Calculated properties

Ba2Sc2Te5 (C2/m) by DFT (r2SCAN) => V/N 36.3 Å³ per atom
Nb3InBi (P4/nmm) by r²SCAN+rVV10 => V/N 21.2 Å³ per atom